3C-SiC (F-43m), Ag on Si's site, neutral, 3 unpaired electrons; HSE (remark: from a small supercell, whose images affect the defect strongly); distance from Ag to C (the 4 nearest C): 2.13 Å; stretching force constant between Ag and C (the 4 nearest C): 6.3 eV/Å²